First-principles data

Compound; Symmetry; Theory; Result
tetragonal MgCoPd6; No. 123; r2SCAN meta-GGA; "reflectance (450 nm) 62 %; reflectance (550 nm) 62 %; reflectance (633 nm) 66 %; reflectance (650 nm) 66 %"
ScIrPtSn; F-43m; r2SCAN meta-GGA; "interband ε2 (3 eV) 12; interband ε2 (5 eV) 14"